Computed values

Crystal	Space group	Method	Result
Au5Cu4Pt4	I4/m, #87	r²SCAN	calculated band gap with SOC 0.00 eV
Pd3La2Ca	P4/mmm, #123	r²SCAN	shortest La–Pd bond length 3.09 angstrom; shortest Ca–Pd bond length 3.15 angstrom
hexagonal Bi2Ge2Te5	-	r2SCAN+rVV10	V/N 31.3 Å3/atom
PdRuLa2C	P4/mmm, #123	HSE06	calculated energy gap 0.00 eV